Calculated properties

Crystal & Symmetry & System & Method & Remark & Result \\
\hline
hydroxylated (0001) surface of hexagonal La2O3 with 10.0 OH groups per nm² & - & O atom (in C4H10AlO; bonded to C and Al, and to La of the surface; accepting 2 H bonds from O) of the adsorbed product of the step O-H* + AlMe2(OiPr) → O-AlMe(OiPr)* + CH4, coverage 0.83 per nm² & r2SCAN on r2SCAN+rVV10 geometries & one of several forms of this termination; the surface is metastable, as it has a lower form; the product may have lower forms & Bader charge on O in the ground state -1.38 e \\
TiAl3 & No. 139 & I_i migration, at rest I takes a site of Al and pushes that atom out, in the fastest direction, nearly isotropic & r2SCAN + harmonic transition-state theory & not checked against measurements; the lowest interstitial has a host atom off its site, which may take a high barrier to reach; a lower, broken-up form of the interstitial isn't counted; the small cell strains the saddle, raising its energy; one saddle of the network is mostly a move of host atoms, with an assumed prefactor; a lower path may have been missed; most of the impurity would be trapped at vacancies, so a measured diffusivity would be lower; reaching this path from the most stable site may cost more & log₁₀ D (D in m²/s) at 100 °C -38.3; log₁₀ D (D in m²/s) at 400 °C -24.3; log₁₀ D (D in m²/s) at 800 °C -17.8; effective activation energy of diffusivity, −kB d(ln D)/d(1/T), at 400 °C 2.32 eV; common logarithm of the diffusion frequency factor D₀ in m²/s at 400 °C -6.9 \\
clean InAs(110) slab & - & N atom (in C2H6N; bonded to 2 C, and to In of the surface) of the adsorbed product of the step SiMe3(NMe2) → SiMe3* + NMe2*, coverage 0.64 per nm² & HSE06 ΔSCF on r2SCAN+rVV10 geometries & its lab check passed, but had no case like this; the product may have lower forms & N 1s binding energy (referenced to the vacuum level of the adsorbate-free surface, calibrated to one measured line) 401.50 eV \\
alpha-TeO2 & P41212 & interstitial Ag & DD-RSH-CAM & a lower state may be missing; a charge may not be stable; the carriers may be the host's own; this method missed its lab check & maximum stable charge state 3 e \\
h-BN & P63/mmc & Mg on B's site next to N on B's site, at the measured lattice, charge 0, spin 1/2, about C1 symmetry, nucleus: N with 1 N at 1.39 Å and 2 B at 1.45 to 1.47 Å, 1.39 Å from the atom with the most spin & r2SCAN on HSE06 geometries & in a test radical the isotropic part was over 25% off the all-electron value & ¹⁴N isotropic hyperfine coupling constant 4.57 MHz; ¹⁴N dipolar HFCC A_dip (A∥ = A_iso + 2A_dip) 4.19 MHz \\
reaction SiCl4* → SiCl3* + Cl* on Si-terminated tetragonal MoSi2(112) precovered with 3.6 (Cp) per nm² & - & 1.65 nm² cell & harmonic transition-state theory on RPBE//rev-vdW-DF2 & the barrier may be too high, as the path starts above the reactants' lowest state; the layer rearranges into a higher form than its reference, and a lower one may exist; the search may have missed a lower arrangement of the layer; the saddle is mainly another motion than the bond's breaking; may be too fast, as any rise to the separated fragments isn't counted & log₁₀ of the reaction probability per gas-surface collision at 300 °C, without blocking by the layer -44.2 \\
amorphous-phase Ga2O3 & - & O atom (neighbours Ga at 1.86 Å (which has 5 O), Ga at 1.86 Å (4 O), Ga at 1.89 Å (5 O)), defect-free, quenched sample 8 & r2SCAN ΔSCF & not checked against measurements; a learned potential made the glass & core-electron binding energy shift ΔCEBE of O 1s from the O mean in the defect-free film -0.19 eV \\
zinc-blende GaAs & F-43m & Tc on Ga's site, net spin 1 μB at charge +1 and 0 μB at charge 0 & HISS & such values missed their lab check & energy released on relaxing charge state +1 from the equilibrium geometry of charge state 0 to its own 0.08 eV; Huang–Rhys factor in charge state +1, starting from the geometry of charge state 0 3.5; effective harmonic phonon energy of the q = +1 potential energy curve in the +1/0 configuration coordinate diagram 21 meV; energy released on relaxing charge state 0 from the equilibrium geometry of charge state +1 to its own 0.08 eV; Huang–Rhys factor in charge state 0, starting from the geometry of charge state +1 3.5; effective harmonic phonon energy of the q = 0 potential energy curve in the +1/0 configuration coordinate diagram 22 meV \\
hydroxylated (101) face of α-cristobalite SiO2 with 4.9 OH nm⁻² present as single silanols & - & band of the antisymmetric N-C stretch of CH3 bonded to N (mixed with the rock of CH3 bonded to N; the lower in wavenumber of 2 such; one mode per cell) at the reacting site after the step O-Mo(NMe2)3* → O-MoH(NMe2)2* + MeN=CH2 (earlier: Mo(NMe2)4 binds at O-H and loses NMe2 as HNMe2), 1.6 nm² cell & DFT-PBEsol & the product may have lower forms & mean bond distance of the stretching bonds 1.457 Å \\
diamond cubic Si & No. 227 & complex of chromium in an interstitial position and zinc on a lattice site, charge +1, spin 3/2, about C3v symmetry, nucleus: Si with 4 Si at 2.35 to 2.36 Å, 4.7 Å from the atom with the most spin, mean of 3 alike & r2SCAN on HSE06 geometries & may be spin-contaminated; the isotropic part lacks core polarization & ²⁹Si isotropic hyperfine coupling constant -3.20 MHz; silicon-29 dipolar hyperfine coupling constant (A∥ − A_iso)/2 -0.15 MHz \\
amorphous indium-zinc oxide (1:5 In:Zn) & - & Zn atom (bonded to 4 O; 2.64 Å from the defect) at an O vacancy holding one H (charge -1; as H on metal; the missing O was bonded to 4 Zn; nearest metals Zn at 1.7 Å, Zn at 1.8 Å, Zn at 1.9 Å, Zn at 2.1 Å and Zn at 3.2 Å) & DFT-r2SCAN & not checked against measurements; a learned potential made the glass; it may ionize in a larger cell; metals trap two of the electrons, and in HSE06 such forms are almost never as stable as charge +1; without the cell's charged background, about 0.2 eV higher per unit of positive charge; with the core hole its sign may differ & initial-state Zn 1s core-level binding energy shift relative to the Zn average in the defect-free film 0.07 eV; initial-state contribution to the Zn 1s binding energy shift, referenced to the same atom with no defect present 0.03 eV \\
sphalerite ZnSe & - & complex of a nitrogen atom occupying a selenium lattice site and an aluminum atom occupying a zinc lattice site, charge 0, atom: Al with 1 N at 1.85 Å and 3 Se at 2.48 Å, part of the defect & PBEsol ΔSCF on r2SCAN geometries & such values missed their lab check, which had only other elements & Al 2p BE shift referenced to the aluminum-on-zinc defect with charge +1 -0.56 eV \\
cyclo[CH2CH2CH2CH2CH2CH2CH2CH2]_ads → cyclo[CH2CH2CH2CH2CH2CH2CH2CH]_ads + H_ads at the platinum (111) surface & - & - & harmonic transition-state theory on RPBE//rev-vdW-DF2 & the reactant is unbound in this method, so this means little & log10 k_fwd (s⁻¹) at 200 °C 3.4; log10 k_fwd (s⁻¹) at 300 °C 5.0; log10 k_fwd (s⁻¹) at 400 °C 6.2 \\
amorphous Ga-Zn oxide (Ga:Zn = 5:1) & - & O atom (bonded to 3 Ga; 3.08 Å from the defect) at interstitial H (charge +1; as a hydroxyl; nearest metals Ga at 2.4 Å, Ga at 2.4 Å, Ga at 2.6 Å, Zn at 2.7 Å and Zn at 3.1 Å) & HSE06 on r2SCAN geometries & such values missed their lab check; a learned potential made the glass & ¹⁷O quadrupolar coupling constant C_Q 4.48 MHz \\
amorphous In-Ga-Zn-O (In:Ga:Zn = 2:1:3) & - & O atom (of those within 4 Å) whose 1s level changes most at an O vacancy (charge +2) & LAK on r2SCAN geometries & such values missed their lab check; a learned potential made the glass; some sites include a lasting rearrangement of the glass & mean absolute ¹⁷O NQCC (C_Q) for the 7 sites with a first coordination shell of 1 In and 3 Zn 2.20 MHz \\
sapphire (Al2O3) & - & complex of a gallium atom occupying an aluminum lattice site and a gallium atom occupying an aluminum lattice site, charge -1, spin 1/2, about C1 symmetry, nucleus: O with 3 Al at 1.81 to 1.92 Å and 1 Ga at 2.00 Å, 2.0 Å from the atom with the most spin & DD-PBE0 on HSE06 geometries & this charge is never the stable one & isotropic ¹⁷O HFCC -173 MHz; uniaxial hyperfine constant b of the oxygen-17 nucleus (A∥ = a + 2b) -16.4 MHz; nuclear quadrupole coupling constant of ¹⁷O 1.89 MHz; atomic spin population (Voronoi partitioning) 0.108 electrons \\
bare GaN(10-10) & - & C atom (bonded to H and 2 C, and to N of the surface) of intact adsorbed RuCp2, coverage 1.01 per nm² & r2SCAN ΔSCF on r2SCAN+rVV10 geometries & not checked against measurements; partly dissociated, with a bond stretched by over 18% & core-level C 1s binding-energy shift (relative to C bonded to H, 2 C and Ru in gaseous RuCp2) 0.49 eV; initial-state part of the C 1s shift (relative to C bonded to H, 2 C and Ru in gaseous RuCp2) 1.77 eV; final-state (screening) part of the C 1s shift (relative to C bonded to H, 2 C and Ru in gaseous RuCp2) -1.28 eV \\
monoclinic P21/c ZrO2 doped with 6.25% Sn on the cation sites & - & clamped to the polar phase's (111) plane at -2% biaxial strain, in its own lowest orientation, one quasi-random Zr30Sn2O64 cell & r2SCAN+rVV10 & the monoclinic phase is strongly distorted & average Bader charge of Sn 2.60 e; average Bader charge of Zr 2.69 e; average Bader charge of O -1.34 e \\
hfac (hexafluoroacetylacetonate) H-loss step Rh(hfac)(CO)2* → Rh(CF3C(O)CC(CF3)O)(CO)2* + H* on Rh(211) precovered with 5.6 Al per nm² & - & 1.78 nm² cell, hfac: hexafluoroacetylacetonate & optB88-vdW//rev-vdW-DF2 & the same calculation in rev-vdW-DF2 missed its lab check on clean surfaces' barriers; the barrier may be too low, as DFT didn't follow the whole path; it binds differently on the clean surface & ETS(covered) − ETS(clean), both relative to the gas phase -0.67 eV \\
interstitial hydrogen in amorphous indium aluminum oxide (In:Al = 2:1) & - & mean over sites & DD-PBE0 & a learned potential made the glass; not checked against measurements; some of its traps are shallow in r2SCAN, and may ionise in a larger cell & (+/-) transition level below the conduction band -0.12 eV; energy separation EC − ET for the +1/-1 transition, each charge state having made any downhill hop -0.12 eV \\
a single Rh adatom at an A step (with a square microfacet) of Ag(111) & - & - & RPBE & the adatom is metastable, as it's lower once it enters or rearranges the surface & step-foot site energy referenced to the terrace -0.818 eV \\
amorphous-phase In2O3 & - & In atom (bonded to 5 O at 2.08 to 2.23 Å), defect-free, quenched sample 7 & LAK on r2SCAN geometries & such values missed their lab check, which had only other elements; a learned potential made the glass & ¹¹⁵In NQCC (C_Q) 274 MHz \\
β-Si3N4 & P63/m & B on Si's site next to Si on N's site, charge +1, spin 1/2, on the N site with 3 Si at a mean 1.73 Å, about C1 symmetry, nucleus: Si with 3 N at 1.71 to 1.72 Å and 1 Si at 2.21 Å, 2.21 Å from the atom with the most spin & DFT-HSE06 & the isotropic part lacks core polarization & ²⁹Si HFC Axx (principal value of smallest magnitude) -20.7 MHz; ²⁹Si hyperfine parameter A2 (principal values ordered by magnitude) -21.4 MHz; silicon-29 hyperfine interaction along the principal axis of strongest coupling -34.2 MHz \\
an extra W atom in amorphous HfAl2O5 & - & charge +3, mean over cells' lowest sites & DFT-r2SCAN & this method missed its lab check; a learned potential made the glass & separation of the tungsten atom from its closest neighbor 1.85 Å \\
gas-phase ligand exchange Ir(Me-amd)(CO)2 + Si2H6 → IrH(CO)2 + CH3NC(CH3)N(CH3)SiH2SiH3 & - & Me-amd: N,N'-dimethylacetamidinate & ωB97X-D3(BJ) & - & change in entropy from reactants to products at 298 K and 1 bar 22.2 J/(mol K); ZPE contribution to the enthalpy of reaction 2.6 kJ/mol \\
4H-SiC & - & complex of oxygen in an interstitial position and a magnesium atom occupying a silicon lattice site, 4H polytype, charge +1, spin 1/2, on the quasi-cubic site of Si, about C1 symmetry, nucleus: Mg with 1 O at 1.99 Å and 4 C at 2.02 to 2.46 Å, part of the defect, 2.1 Å from the atom with the most spin & DD-PBE0 on HSE06 geometries & - & ²⁵Mg NQCC -17.9 MHz; atomic spin population (Voronoi partitioning) 0.055 electrons \\
amorphous In-Ga-Zn oxide (In:Ga:Zn = 3:2:1) & - & O atom (bonded to 2 In and 2 Ga at 1.85 to 2.42 Å), defect-free, quenched sample 6 & r2SCAN with semicore states & such values missed their lab check; a learned potential made the glass & ¹⁷O quadrupolar coupling constant C_Q 3.87 MHz \\
tetragonal polymorph of Hf0.5Zr0.5O2 (P42/nmc) with 6.25% of its cation sites taken by La and 6.25% by Ta & - & clamped to the polar phase's (001) plane at 0% biaxial strain, in its own lowest orientation, one quasi-random Hf14Zr14La2Ta2O64 cell & DFT-PBEsol & not checked against measurements; the tetragonal cell is distorted, and is tetragonal only on average & calculated band gap (counting any defect levels) 3.79 eV \\
hydrogenated amorphous Si network (H12Si108) in which 10% of the atoms are H & - & reaction Si-H + HBr → Si-Br + H2 of one molecule with one Si-H bond, at one 1.5 Å bond picked as typical, with the attacked Si bonded to H at 1.50, Si at 2.38, Si at 2.39 and Si at 2.41 Å, and the leaving H to 1 Si & PBE0-D3(BJ) on r2SCAN+rVV10 geometries & barely checked against measurements; a learned potential made the glass; some cells of the glass have a lower form; probably about 0.2 eV too low, to judge by coupled cluster on molecules & TS energy (relative to the isolated molecule and bare glass) 1.02 eV \\
amorphous indium-gallium oxide (1:5 In:Ga) & - & O atom (bonded to 1 In and 2 Ga; 2.86 Å from the defect) at an O vacancy holding one H (charge +1; as H on metal; the missing O was bonded to 1 In and 2 Ga; nearest metals Ga at 1.9 Å, Ga at 2.1 Å, In at 2.2 Å, Ga at 3.6 Å and Ga at 3.6 Å) & HSE06 on r2SCAN geometries & such values missed their lab check; a learned potential made the glass & ¹⁷O quadrupolar coupling constant C_Q 4.82 MHz \\
monoclinic HfO2 & - & complex of a tungsten atom occupying a hafnium lattice site and a sulfur atom occupying an oxygen lattice site, charge +1, spin 1/2, on the O site with 4 Hf at a mean 2.20 Å, about C1 symmetry, nucleus: Hf with 7 O at 2.03 to 2.25 Å, 3.27 Å from the atom with the most spin, mean of 2 alike & DD-PBE0 on HSE06 geometries & hardly checked against measurements for such a metal; the isotropic part lacks core polarization & ¹⁷⁷Hf Fermi contact hyperfine interaction 9.30 MHz; dipolar ¹⁷⁷Hf hyperfine coupling constant T (A∥ = a_iso + 2T) 0.75 MHz \\
m-ZrO2 & - & complex of an yttrium atom occupying a zirconium lattice site and a niobium atom occupying a zirconium lattice site, in its lowest form at each charge & DD-r2SCAN & the supercell may bias an open shell's anisotropy; not checked against measurements & strain derivative of the defect formation energy, dE_f/dε, for biaxial tension in the (001) plane, q = -1, EF at the VBM -108 meV/%; dE_f/dε (uniaxial stress ∥ [100], tensile ε > 0, q = -1, EF = E_VBM) -69 meV/% \\